Computed values

1. (2×1) phase of H-covered Ge(001), reaction Cl(g) + H* → HCl(g) (abstraction by a radical) at a surface Sn atom next to Ge, slab model with a 2.56 nm² lateral cell: HSE06-D3(BJ)//r2SCAN+rVV10 with a ωB97M-V cluster correction (remark: r2SCAN+rVV10 missed its lab check on barriers; no saddle was found) overall energy barrier including desorption (largest rise from any state to a later one) 0.19 eV
2. MgZnO2 (Pmc2₁) with 12.5% Ce substitution for Mg (2.6×10²¹ cm⁻³), periodically doped ordered alloy, neutral impurities, r2SCAN cell parameters from before doping: r²SCAN (remark: the same calculation in HSE06 missed its lab check) spin-orbit correction to the optical effective mass m*_opt in a rigid-band model of the pristine host at equal electron density 0.0 %
3. amorphous In-Ga-Zn oxide (In:Ga:Zn = 1:2:1), In atom (with a share of the trapped electrons; neighbours O at 2.13, 2.19 and 2.25 Å; nearest metal Ga at 2.88 Å; 2.83 Å from the defect) at interstitial H (charge -1; as a hydroxyl; nearest metals Ga at 2.4 Å, Ga at 2.4 Å, In at 2.8 Å, Ga at 2.9 Å and Ga at 3.0 Å): r²SCAN (remark: such values missed their lab check, which had only other elements; a learned potential made the glass; it may ionize in a larger cell; metals trap two of the electrons, and in HSE06 such forms are almost never as stable as charge +1; includes a lasting rearrangement of the glass) ¹¹⁵In NQCC (C_Q) -361 MHz, η (EFG) 0.18
4. zircon (ZrSiO4), fluorine atom occupying an oxygen lattice site neighboring a vacant zirconium site, charge 0, spin 1/2, about C1 symmetry, nucleus: Zr with 8 O at 2.13 to 2.28 Å, 4.16 Å from the atom with the most spin: PBEsol on HSE06 geometries (remark: this charge is never the stable one; the isotropic part is numerically unsure by about 3 MHz; the isotropic part lacks core polarization) a_iso(⁹¹Zr) 1.01 MHz
5. Ni in Fm-3m, in tension along [100], other stresses relaxed: RPBE (remark: past the first instability in PBEsol) true axial stress σ_t under 30% tensile strain 31.9 GPa, true axial stress σ_t under 32.5% tensile strain 32.4 GPa, true axial stress σ_t under 35% tensile strain 32.7 GPa, true axial stress σ_t under 37.5% tensile strain 32.6 GPa, true axial stress σ_t under 40% tensile strain 32.2 GPa, true axial stress σ_t under 42.5% tensile strain 31.6 GPa
6. bare InP(110), etch step CF3I(g) → CF3 (on 1 In) + I (on 1 P) (CF3I breaking its C-I bond), 1.47 nm² cell: ωB97M-V//r2SCAN+rVV10 (remark: not checked against measurements) pre-reaction adsorption energy, negative for a bound state -0.59 eV, reaction energy ΔE_r from the isolated reactants to the product -0.73 eV
7. initially bare Ge(100), with buckled dimers (p(2×2)), after adsorbing 7.8 Cl per nm², 1.28 nm² cell: r2SCAN+rVV10 (remark: a rebuilt layer, which a real surface needn't reach; this method missed its lab check on level shifts) highest occupied state of the slab's upper half relative to the vacuum level -6.43 eV, lowest unoccupied state in the upper half of the slab, referenced to the vacuum level -5.51 eV
8. amorphous gallium-zinc oxide (1:1 Ga:Zn), Zn atom (bonded to 4 O; 3.12 Å from the defect) at an O vacancy holding one H (charge -1; as H on metal; the missing O was bonded to 2 Ga and 2 Zn; nearest metals Ga at 1.1 Å, Ga at 1.7 Å, Zn at 2.3 Å, Zn at 2.4 Å and Zn at 3.5 Å): HSE06 on r2SCAN geometries (remark: such values missed their lab check; a learned potential made the glass; metals trap two of the electrons) ⁶⁷Zn NMR quadrupolar coupling parameter C_Q 13.6 MHz
9. bond-breaking step MoCl4* → MoCl3* + chlorine adatom on molybdenum (110) with a preadsorbed CO density of 10.7 nm⁻², slab area 1.12 × 10⁻¹⁴ cm² per cell: r2SCAN+rVV10//rev-vdW-DF2 (remark: the same calculation in rev-vdW-DF2 missed its lab check on clean surfaces' barriers; the saddle has no imaginary mode on a rigid slab; it binds differently on the clean surface; the top lies below the separated reactants or products) change in transition-state energy from the clean surface, with both energies relative to the gas 4.34 eV
10. cubic beryllium selenide in F-43m, #216: r²SCAN Bader charge of Se on the site beside 4 Be -1.62 e, Bader charge of Be on the site beside 4 Se 1.62 e
11. Si-terminated hexagonal MoSi2(10-11) with subsurface interstitial S, S coverage of 1.4 atoms/nm², most favorable site 2.15 to 4.3 Å beneath the surface: r2SCAN+rVV10 on rescaled rev-vdW-DF2 geometries (remark: the same calculation in rev-vdW-DF2 missed its lab check on pure metals; metastable, as a structure with a displaced host atom lies over 1 eV lower) E_abs(S) relative to gas-phase H2S minus H2 (negative = energetically favorable) 6.21 eV, E_rel with respect to S_ads 7.81 eV
12. surface reaction CH3C(O)CHC(CH2)O* → CH3C(O)CHCCH2* + O* over IrSi(011), Si-terminated, axes b < a < c, with a preadsorbed Si density of 15.3 per nm², slab area 1.57 × 10⁻¹⁴ cm² per cell: rev-vdW-DF2 (remark: this method missed its lab check on clean surfaces' barriers; the surface itself rearranges; the barrier may be too high, as the path starts above the reactants' lowest state; the layer is metastable) reverse reaction barrier with respect to separately adsorbed products 2.07 eV
13. atomic H adsorbed on Al-terminated θ-CuAl2(001) precovered with 21.9 H per nm², slab area 1.46 × 10⁻¹⁴ cm² per cell: rev-vdW-DF2 (remark: this method missed its lab check on clean surfaces; the surface itself rearranges) formation energy with H2(g) as the reference state 0.29 eV, E_ads − E_ads(clean surface), positive if weaker 0.38 eV
14. 4H-SiC(000-1), with one H on each top C atom, etch step (*Si)3CH + HF(g) → (*Si)3CF + H2(g) (HF replacing H), 0.98 nm² cell: r2SCAN+rVV10 (remark: this method missed its lab check on barriers; on the hexagonally stacked one of this polytype's two terraces) E_a (from the adsorbed state) 3.98 eV, transition-state energy relative to the separated reactants 3.77 eV, energy barrier for the back reaction from the adsorbed product complex 2.45 eV
15. amorphous Ga-Zn oxide (Ga:Zn = 1:5), O atom (bonded to 2 Ga and 2 Zn at 1.82 to 2.50 Å), defect-free, quenched sample 7: LAK on r2SCAN geometries (remark: such values missed their lab check; a learned potential made the glass; the sign means little, as η is near 1) nuclear quadrupole coupling constant C_Q of ¹⁷O 3.20 MHz
16. breaking of the Si-Ge bond in a cluster model of SiGe, Si(GeH3)(OH)2-GeH3, on reaction with HF2⁻ in the aqueous phase, microsolvated with 1 extra H2O, 1 mol·L⁻¹ etchant, associative (via adduct): ωB97M-V/C-PCM//B3LYP-D4 (remark: this method missed its lab check; with so few waters the separated reactants lie too high, so the etchant seems too reactive) Gibbs free energy of association of the separated reactants into the reactant complex at 25 °C 4.3 kJ mol⁻¹, Gibbs free energy of the first transition state (Si-F bond formation) relative to the separated reactants at 25 °C 43.6 kJ mol⁻¹, Gibbs free energy at 25 °C of adduct intermediate Int1 referenced to the infinitely separated reactants 20.2 kJ mol⁻¹, G_rel(TS2) at 25 °C (Si–Ge bond rupture, isolated reactants = 0) 32.3 kJ mol⁻¹, relative Gibbs energy ΔG of INT2 (bond cleaved, incoming group bound to the central atom, 25 °C, separated reactants as zero) 8.1 kJ mol⁻¹, G(TS3, 2 H transfers) − ΣG(isolated reactants) at 25 °C 9.0 kJ mol⁻¹
17. cubic (zinc-blende) ZnS(110) with H2S adsorbed two-thirds molecularly and one-third dissociatively as SH and H, at one molecule per surface Zn site, band of the less bonded S-H stretch of hydrogen-bonded SH2 bonded to Zn (one mode per cell) at the reacting site before the step S-H* + HfCl4 → S-HfCl3* + HCl, computational cell 1.2 nm² in area: r2SCAN+rVV10 mean length of the bonds involved in the stretch 1.363 angstrom, interatomic force constant along the bond axis, from the Cartesian Hessian 21.0 eV/Å², H-bond length d(H···S) 2.53 angstrom
18. amorphous Ga-Zn oxide (Ga:Zn = 2:1), Ga atom (bonded to 4 O at 1.82 to 1.90 Å) (the 4th highest in coupling of 4 such), defect-free, quenched sample 7: r2SCAN with semicore states (remark: such values missed their lab check; a learned potential made the glass; the sign means little, as η is near 1) nuclear quadrupole coupling constant C_Q of ⁷¹Ga -11.6 MHz
19. hexagonal titanium in P63/mmc, #194, freestanding (10-10) thin film (t = 0.76 nm), conduction along [1-210] at 300 K, 6 layers of atoms, each face ending in Ti and cut 0.85 Å above the layer beneath: PBEsol on rescaled r2SCAN geometries (remark: not checked against measurements; a lower magnetic state may have been missed; the relaxation wasn't fully converged; functionals differ widely on its moments) Sharvin conductance per unit width with E_F shifted by -0.2 eV 6.23 G₀/nm, Sharvin conductance per unit width with E_F shifted by -0.1 eV 8.29 G₀/nm, Sharvin conductance per unit width with E_F shifted by +0.1 eV 11.5 G₀/nm, Sharvin conductance per unit width with E_F shifted by +0.2 eV 12.1 G₀/nm
20. unfunctionalized NiAl(110), ordered monolayer of the phosphonic acid C7H9O3P (R-PO(OH)2 → RPO3H* + ½ H2, R = benzyl), 3.46 molecules per square nanometre, with 2 in the computational cell: r2SCAN+rVV10 on rev-vdW-DF2 geometries (remark: this kind of calculation missed its lab check; such changes were mostly too negative) work function difference (coated minus uncoated) -1.55 eV
21. gallium nitride, chromium atom occupying a gallium lattice site, charge -1, spin 2, about C3v symmetry, nucleus: N with 4 Ga at 1.93 to 1.96 Å, 4.95 Å from the atom with the most spin, mean of 6 alike: PBEsol on HSE06 geometries isotropic part of the nitrogen-14 hyperfine tensor 2.16 MHz, ¹⁴N anisotropic hyperfine constant b (A∥ = a + 2b) 0.08 MHz, ¹⁴N NQCC -0.25 MHz, net unpaired spin inside the atomic Voronoi polyhedron 0.008 electrons
22. interstitially incorporated O close to where an amorphous HfO2 film meets a single layer of MoS2, 0.1 Å into the monolayer MoS2 from interface 1, bonded to 1 S at charge 0, bonded to 1 H + 1 Hf at charge -2: HSE06+D3(BJ) (remark: one site in one model) net magnetic moment (spin only) in charge state 0 0.00 Bohr magnetons, minimum bond length at the O atom (O–S bond), charge state 0 1.495 angstrom, intrinsic atomic orbital (IAO) partial charge of O in charge state 0 -0.87 e
23. the first transition state in the aqueous cleavage of the In-N bond of In(OH)F(H2O)-NHIn(OH)2(H2O) (a cluster model of InN) by F⁻, 3 further explicit waters, etchant at 1 mol/L, a path on which the metal first binds the new group; at this point: In-F forms and In-O breaks: ωB97M-V/SMD//B3LYP-D4 Wiberg bond order between the central In and the leaving N 0.47, IAO charge on the central In atom 1.54 e, q_IAO(leaving N) -1.00 e, In-F WBO (bond being formed) 0.18
24. α-cristobalite SiO2(101) with 4.9 single silanols per nm², band of the rock of CH3 bonded to N (mixed with the antisymmetric N-C stretch of CH3 bonded to N; torsion of OH bonded to Si; the 2nd highest in wavenumber of 3 such; 8 modes per cell) at the reacting site after the step Zr-O-H* + Hf(NMe2)4 → Zr-O-Hf(NMe2)3* + HNMe2 (earlier: ZrCl4 binds at O-H and loses Cl as HCl, then H2O replaces the grafted group's Cl with OH, releasing HCl (three times)), 1.6 nm² cell: r2SCAN+rVV10 (remark: not checked against measurements; the product may have lower forms) IR intensity per cell with the field normal to the surface 7.8 km/mol
25. adsorbate-free Ta(110), C atom (bonded to 2 C and N, and to Ta of the surface) of intact adsorbed aniline, surface coverage 0.81 nm⁻²: PBEsol ΔSCF on r2SCAN+rVV10 geometries (remark: not checked against measurements) core-level C 1s binding-energy shift (relative to C bonded to N and 2 C in gaseous aniline, after adding the adsorbate-free surface's work function) -0.40 eV
26. Ge dangling bond with three Ge back-bonds in the near-interface region of Ge(001) covered by GeO2, 1.5 Å into the Ge from interface 2, total charge 0, reaction: Ge• + HF → Ge-F + H: r2SCAN+rVV10 (remark: one path at one site in one model; the released atom ends up bonded, not free; not checked against measurements) E_TS − E_IS 1.58 eV, reverse activation energy 0.47 eV, reaction energy (negative = exothermic) 1.11 eV
27. amorphous mixed oxide of indium, gallium and zinc in the atomic proportions 2:1:3, In atom (bonded to 5 O; 2.79 Å from the defect) at interstitial H (charge -1; as a hydroxyl; nearest metals Ga at 2.3 Å, Zn at 2.6 Å, Ga at 2.6 Å, In at 2.8 Å and In at 2.8 Å): r²SCAN (remark: such values missed their lab check, which had only other elements; a learned potential made the glass; metals trap two of the electrons, and in HSE06 such forms are almost never as stable as charge +1; includes a lasting rearrangement of the glass) ¹¹⁵In NQCC (C_Q) 210 MHz, η (EFG) 0.69
28. gaseous SnMe2(tBu), name: (tert-butyl)dimethyltin: binary-encounter-Bethe (BEB) theory on G0W0 levels//ωB97X-D3(BJ) (remark: not checked against measurements) total electron impact ionisation cross-section at 8 eV 0.135 Å², total electron impact ionisation cross-section at 10 eV 0.733 Å², total electron impact ionisation cross-section at 12 eV 1.77 Å², total electron impact ionisation cross-section at 15 eV 4.29 Å², total electron impact ionisation cross-section at 20 eV 9.88 Å², total electron impact ionisation cross-section at 30 eV 17.4 Å²
29. HfSiO4 on Si(001), Si atom (bonded to 1 O at 1.78 Å and 2 Si at 2.36 to 2.37 Å; 0.0 Å from the defect's centre; 0.3 Å into the Si from the interface) at a Si dangling bond (backed by two Si and one O) (charge -1; 0.3 Å into the Si from the interface) in a stack: PBEsol ΔSCF on HSE06 geometries (remark: atoms' shifts narrowly missed their lab check; one small model of the interface; the frozen core made Si's shifts 12% too large in test molecules) Si 2p CLS vs. the average BE inside defect-free Si -0.38 eV, initial-state term of the Si 2p XPS chemical shift, measured from the mean peak position within the Si layer of the defect-free model -0.52 eV, contribution of final-state effects to ΔE_B(Si 2p), measured from the mean E_B inside the Si without the defect 0.14 eV
30. amorphous gallium-zinc oxide (5:1 Ga:Zn), O atom (bonded to 3 Ga; 3.70 Å from the defect) at interstitial H (charge -1; as a hydroxyl; nearest metals Ga at 2.4 Å, Zn at 2.5 Å, Zn at 2.5 Å, Ga at 2.6 Å and Ga at 2.7 Å): r²SCAN (remark: such values missed their lab check; a learned potential made the glass; metals trap two of the electrons; includes a lasting rearrangement of the glass) nuclear quadrupole coupling constant C_Q of ¹⁷O 5.25 MHz, η (EFG) 0.55
31. O-doped 2H-MoS2 (P63/mmc) with 2.08% of S sites substituted (7.7×10²⁰ cm⁻³), layered bulk, periodic dopants (q = 0), undoped r2SCAN+rVV10 cell, w/o SOC: HSE06 on r2SCAN+rVV10 geometries (remark: not checked against measurements) energy shift of the top of the valence band on doping, with the cores of the host atoms lined up 0.020 eV, Bloch spectral weight of the VB edge 98 %, oxygen character of the valence band edge 1.0 %, CBM shift upon doping, with host-core alignment 0.035 eV, CBM spectral weight 95 %, O share of the CB edge 0.4 %
32. dissociation of adsorbed CH3OH into adsorbed CH3O and H on Ir(111) at an EtCp precoverage of 1.9 nm⁻², slab area 1.61 × 10⁻¹⁴ cm² per cell: rev-vdW-DF2 O-H bond length in the transition state (breaking bond) 1.40 angstrom, imaginary frequency of the transition state (magnitude, rigid slab) 1027 cm⁻¹, Q_ads^TS (Bader, net) -0.24 e, E_ZPE(TS) − E_ZPE(IS) -0.16 eV